Computed values

orthorhombic copper thiophosphate in Pmn21 by BSE on r²SCAN => linear dichroism of the P K edge 0.11 Mb, depth of the P K edge's first peak under the conduction band by the Bethe-Salpeter equation 0.4 eV
POF3 in R3m by BSE on r²SCAN => linear dichroism of the P K edge 1.63 Mb, depth of the P K edge's first peak under the conduction band by the Bethe-Salpeter equation 3.7 eV